Calculated properties

Task: estimate the r²SCAN+rVV10 result for Ca/Ti co-doped zinc-blende AlN (8.33% Ca and 8.33% Ti, as fractions of cation sites) (fully relaxed, single Al40Ca4Ti4N48 SQS).
Answer: volume per cation 22.06 Å^3

Task: estimate the r²SCAN+rVV10 result for HfO2:(Sc,F) in the polar Pca2₁ phase, 6.25% cation-site Sc and 3.12% anion-site F (zero stress, single Hf30Sc2O62F2 SQS cell, homogeneous polarization switching with polar and spacer layers interchanged) (remark: another path to the same state is lower).
Answer: V_TS per cation 35.13 Å^3 and calculated VBM–CBM gap (at the transition state) 5.52 eV

Task: estimate the r²SCAN+rVV10 result for Sn-doped polar orthorhombic (Pca2_1) HfO2 with Sn on 6.25% of the cation sites and uncompensated vacancies on 1.56% of the O sites (fully relaxed, single Hf30Sn2O63 SQS).
Answer: volume per cation 33.18 Å^3 and mean polar shift of the anions from ideal fluorite positions 0.278 Å

Task: estimate the r²SCAN+rVV10 result for polar orthorhombic (Pca21) HfO2 with Yb on 6.25% of the cation sites and compensating vacancies on 1.56% of the O sites (zero pressure, single Hf30Yb2O63 SQS realization, uniform (no nucleation or domain walls) switching through the tetragonal phase) (remark: the tetragonal structure is distorted; 4f levels left out).
Answer: V_TS per cation 33.44 Å^3 and calculated VBM–CBM gap (at the transition state) 4.44 eV

Task: estimate the r²SCAN+rVV10 result for wz-GaN with a cation-site Y concentration of 8.33% (film orientation (0001), -1% biaxial strain, single quasi-random Ga44Y4N48 supercell, lowest unconstrained path located for switching 48 formula units).
Answer: V_TS per cation 23.74 Å^3, c/a ratio at the transition state 1.674 and calculated VBM–CBM gap (at the transition state) 2.26 eV

Q: What does r²SCAN+rVV10 give for Ca-Hf co-doped wurtzite GaN with 8.33% Ca and 8.33% Hf on the cation sites (zero stress, single Ga40Ca4Hf4N48 SQS, lowest-energy unconstrained switching path found, 48 f.u. reversed)?
A: The V_TS per cation is 24.55 Å^3, the c/a ratio at the transition state is 1.607 and the calculated VBM–CBM gap (at the transition state) is 1.99 eV.

Task: estimate the r²SCAN+rVV10 result for Ca-Hf co-doped wurtzite AlN with 8.33% Ca and 8.33% Hf on the cation sites ((0001) growth plane, 0% biaxial strain, disorder represented by a single quasi-random Al40Ca4Hf4N48 supercell).
Answer: volume per cation 22.40 Å^3, axial ratio 1.575, mean internal coordinate u 0.3866 and average in-plane stress (positive = tensile, negative = compressive) 0.0 GPa

Q: What does r²SCAN+rVV10 give for Zn-Ti co-doped wurtzite GaN with 12.5% Zn and 12.5% Ti on the cation sites (fully relaxed, single Ga36Zn6Ti6N48 SQS)?
A: The volume per cation is 23.01 Å^3, the axial ratio is 1.615 and the mean internal coordinate u is 0.3789.

Q: What does r²SCAN+rVV10 give for polar orthorhombic (Pca21) Hf0.5Zr0.5O2 (+2% biaxially strained (111) film, disorder represented by a single Hf16Zr16O64 SQS, concerted polarization flip along the tetragonal pathway)?
A: The V_TS per cation is 34.06 Å^3 and the calculated VBM–CBM gap (at the transition state) is 4.78 eV.

Task: estimate the r²SCAN+rVV10 result for polar orthorhombic (Pca21) HfO2 with Al on 6.25% of the cation sites and Nb on 6.25% of the cation sites (stress-free, one quasi-random Hf28Al2Nb2O64 cell, uniform polarization reversal with oxygen crossing the cation planes, through Pbcm).
Answer: V_TS per cation 31.87 Å^3 and calculated VBM–CBM gap (at the transition state) 3.62 eV

Q: What does r²SCAN+rVV10 give for Hf0.5Zr0.5O2:(Ga,F) in the polar Pca2₁ phase, 3.12% cation-site Ga and 1.56% anion-site F (zero stress, single Zr16Hf15GaO63F SQS cell, homogeneous polarization switching with polar and spacer layers interchanged) (remark: another path to the same state is lower)?
A: The V_TS per cation is 35.57 Å^3 and the calculated VBM–CBM gap (at the transition state) is 5.07 eV.

Q: What does r²SCAN+rVV10 give for Al-doped tetragonal (P42/nmc) ZrO2 with Al on 6.25% of cation sites and compensating vacancies on 1.56% of O sites (-2% biaxial strain relative to the polar phase's (001) plane, lowest-energy orientation for this phase, one Zr30Al2O63 SQS cell)?
A: The volume per cation is 32.52 Å^3 and the average in-plane stress (positive = tensile, negative = compressive) is -7.4 GPa.

Q: What does r²SCAN+rVV10 give for layered hexagonal Al0.83Sc0.17N doped with 12.5 cat% In, held flat (fully relaxed, single Al34Sc8In6N48 SQS)?
A: The volume per cation is 21.83 Å^3 and the axial ratio is 1.270.

Q: What does r²SCAN+rVV10 give for Hf0.5Zr0.5O2 in the polar orthorhombic Pca2_1 structure with Ga replacing 3.12% and Sc replacing 3.12% of the cations, charge-balanced by vacancies on 1.56% of the O sites (fully relaxed, single Hf15Zr15GaScO63 SQS)?
A: The volume per cation is 33.39 Å^3 and the mean polar shift of the anions from ideal fluorite positions is 0.264 Å.

Task: estimate the r²SCAN+rVV10 result for Pbcn-phase HfO2 with Ba substituting 3.12% of the cations, compensated by O vacancies at 1.56% of O sites (+1% biaxial strain relative to the polar phase's (001) plane, lowest-energy orientation for this phase, one Hf31BaO63 SQS cell).
Answer: volume per cation 37.39 Å^3 and average in-plane stress (positive = tensile, negative = compressive) 7.5 GPa

Q: What does r²SCAN+rVV10 give for wurtzite Al0.67Sc0.33N with Be on 4.17% of the cation sites and O on 4.17% of the anion sites (stress-free, one quasi-random Al30Sc16Be2N46O2 cell)?
A: The volume per cation is 22.88 Å^3, the axial ratio is 1.522 and the mean internal coordinate u is 0.3944.

Task: estimate the r²SCAN+rVV10 result for polar orthorhombic (Pca21) Hf0.5Zr0.5O2 with Mn on 6.25% of the cation sites and compensating vacancies on 3.12% of the O sites (zero pressure, single Hf15Zr15Mn2O62 SQS realization, uniform (no nucleation or domain walls) switching through the tetragonal phase).
Answer: V_TS per cation 33.50 Å^3 and calculated VBM–CBM gap (at the transition state) 2.28 eV

Q: What does r²SCAN+rVV10 give for wurtzite AlN with Gd on 33.3% of the cation sites ((0001) film at -2% biaxial strain, one quasi-random Al32Gd16N48 cell)?
A: The volume per cation is 24.92 Å^3, the axial ratio is 1.627, the mean internal coordinate u is 0.3805 and the average in-plane stress (positive = tensile, negative = compressive) is -5.2 GPa.

Task: estimate the r²SCAN+rVV10 result for Zn-Si co-doped wurtzite AlN with 8.33% Zn and 8.33% Si on the cation sites (+3% biaxially strained (0001) film, disorder represented by a single Al40Zn4Si4N48 SQS, concerted polarization flip through the flat-layered hexagonal structure).
Answer: V_TS per cation 18.97 Å^3, c/a ratio at the transition state 1.345 and calculated VBM–CBM gap (at the transition state) 3.68 eV

Q: What does r²SCAN+rVV10 give for Pca2₁ Hf0.5Zr0.5O2:N (3.12% anion-site substitution, 1.56% of O sites vacant for charge compensation) ((001) growth plane, 0% biaxial strain, disorder represented by a single quasi-random Hf16Zr16O61N2 supercell)?
A: The volume per cation is 33.61 Å^3, the mean polar shift of the anions from ideal fluorite positions is 0.274 Å and the average in-plane stress (positive = tensile, negative = compressive) is 0.0 GPa.

Task: estimate the r²SCAN+rVV10 result for wz-AlN with a cation-site Er concentration of 8.33% (fully relaxed, single Al44Er4N48 SQS).
Answer: volume per cation 21.73 Å^3, axial ratio 1.587 and mean internal coordinate u 0.3843

Task: estimate the r²SCAN+rVV10 result for polar orthorhombic (Pca21) HfO2 with Zr on 25% of the cation sites, with the dopants filling adjacent cation planes in turn, normal to the polar phase's b axis (stress-free, Hf24Zr8O64 cell, uniform polarization reversal with the polar and spacer layers swapping roles) (remark: another path to the same state is lower).
Answer: V_TS per cation 35.46 Å^3 and calculated VBM–CBM gap (at the transition state) 5.33 eV

Task: estimate the r²SCAN+rVV10 result for antipolar orthorhombic (Pbca) Hf0.5Zr0.5O2 with N on 3.12% of the anion sites and compensating vacancies on 1.56% of the O sites (stress-free, one quasi-random Hf16Zr16O61N2 cell).
Answer: volume per cation 33.42 Å^3

Q: What does r²SCAN+rVV10 give for polar orthorhombic (Pca21) HfO2 with Sm on 6.25% of the cation sites and compensating vacancies on 1.56% of the O sites (zero pressure, single Hf30Sm2O63 SQS realization, uniform (no nucleation or domain walls) switching through the tetragonal phase) (remark: the tetragonal structure is distorted; 4f levels left out)?
A: The V_TS per cation is 33.69 Å^3 and the calculated VBM–CBM gap (at the transition state) is 4.26 eV.